Computed values

formula & space group & case & functional & result & measured \\
\hline
anatase-type zirconium dioxide & #141 & - & PBEsol & G_H 37.79 GPa; E_VRH 106.1 GPa; energy relative to the P21/c phase 52.00 meV per atom; Poisson's ratio ν_H in the Hill approximation 0.404; polycrystalline longitudinal sound velocity 6.975 km/s & ZrO2 (baddeleyite, P21/c): shear modulus = 97 GPa; ZrO2 (phase not stated): Young's modulus = 200 GPa (structural ceramic), Poisson's ratio = 0.31 (298 K), longitudinal speed of sound = 7020 m/s, or 7.02 km/s (ceramic, sample density 5.70 g/cm3) \\
Cd5Hg2S6Te & #160 & - & Stillinger-Weber (force field) & G_H 31.68 GPa; E_VRH 81.05 GPa; C11 107.3 GPa; C12 40.28 GPa; C13 36.65 GPa; C33 109.1 GPa & - \\
MgS (magnesium sulphide) & #225 & in the unit cell of MgSe & r2SCAN & G_H 33.48 GPa; E_VRH 78.91 GPa; C11 64.42 GPa; C12 29.15 GPa; C44 51.35 GPa & - \\
Ge5Se2Te3 & #166 & - & PET-OMat-S (machine-learned potential) & G_H 30.08 GPa; E_VRH 74.08 GPa; C11 84.10 GPa; C12 21.63 GPa; C13 33.51 GPa; C33 68.35 GPa & - \\
LiCu3Al4O8 & C2 & - & SevenNet-l3i5 (machine-learned potential) & G_H 35.83 GPa; E_VRH 94.82 GPa; Poisson's ratio ν_H in the Hill approximation 0.323; polycrystalline longitudinal sound velocity 5.977 km/s; speed of sound (shear waves, polycrystal) 3.056 km/s; Debye temperature Θ_D from the average sound velocity 448.6 K & - \\
BiS3Sb & #160 & - & PET-OMAD-S+D3(BJ) (machine-learned potential) & G_H 23.38 GPa; E_VRH 59.93 GPa; C11 86.90 GPa; C12 30.13 GPa; C13 32.33 GPa; C33 56.14 GPa & - \\
Mn3CoNi2P3 & Amm2 & - & PET-OMat-S (machine-learned potential) & G_H 76.50 GPa; E_VRH 198.1 GPa & - \\
NaLiVO2 & Cm & - & MACE-MPA-0 (machine-learned potential) & G_H 19.72 GPa; E_VRH 51.20 GPa; Poisson's ratio ν_H in the Hill approximation 0.299; polycrystalline longitudinal sound velocity 5.023 km/s; speed of sound (shear waves, polycrystal) 2.692 km/s; Debye temperature Θ_D from the average sound velocity 373.3 K & - \\
zincblende aluminum arsenide & - & - & PBE & G_H 39.64 GPa; E_VRH 99.43 GPa; energy relative to the P63/mmc phase -243.2 meV per atom & shear modulus = 42.4 GPa, Young's modulus = 116 GPa \\
bcc vanadium & - & - & MACE-MPA-0 (machine-learned potential) & G_H 20.27 GPa; E_VRH 58.67 GPa; C11 270.5 GPa; C12 142.4 GPa; C44 6.92 GPa; Poisson's ratio ν_H in the Hill approximation 0.447 & shear modulus = 46.7 GPa (A2), Young's modulus = 125 GPa, C11 = 228 GPa (single crystal), C12 = 119 GPa (cubic, single crystal, 293 K), C44 = 42.5 GPa (single crystal, 293 K, ultrasonic), Poisson's ratio = 0.35 (bcc, 298 K) \\
CuO3Zn2 & #8 & - & SevenNet-0 (machine-learned potential) & G_H 26.81 GPa; E_VRH 75.18 GPa; Poisson's ratio ν_H in the Hill approximation 0.402; polycrystalline longitudinal sound velocity 5.462 km/s; speed of sound (shear waves, polycrystal) 2.208 km/s; Debye temperature Θ_D from the average sound velocity 323.4 K & - \\
N2ScY & #12 & - & PET-OMat-S (machine-learned potential) & G_H 126.9 GPa; E_VRH 303.7 GPa; highest zone-center phonon frequency of the computed cell 593.3 1/cm; configurational energy (Cm ordering taken as zero) -3.749 meV per atom; Poisson's ratio ν_H in the Hill approximation 0.196; polycrystalline longitudinal sound velocity 8.116 km/s & - \\
AlCo2Ni & #11 & - & PET-OMat-S (machine-learned potential) & G_H 77.62 GPa; E_VRH 200.4 GPa; Poisson's ratio ν_H in the Hill approximation 0.291; polycrystalline longitudinal sound velocity 5.983 km/s; speed of sound (shear waves, polycrystal) 3.249 km/s; Debye temperature Θ_D from the average sound velocity 478.2 K & - \\
CoNi2O6Te & #146 & - & MACE-MPA-0 (machine-learned potential) & G_H 68.10 GPa; E_VRH 180.2 GPa; C11 281.5 GPa; C12 133.4 GPa; C13 104.7 GPa; C33 283.1 GPa & - \\
Cd2Mn2SeTe3 & #156 & - & SevenNet-l3i5 (machine-learned potential) & G_H 10.38 GPa; E_VRH 29.06 GPa; C11 65.27 GPa; C12 40.67 GPa; C13 37.84 GPa; C33 73.03 GPa & - \\
Al5InP6 & #25 & - & PET-MAD-S 1.6 (machine-learned potential) & G_H 43.75 GPa; E_VRH 110.3 GPa; Poisson's ratio ν_H in the Hill approximation 0.261; empirical-model Hv 6.606 GPa; polycrystalline longitudinal sound velocity 6.915 km/s; speed of sound (shear waves, polycrystal) 3.933 km/s & - \\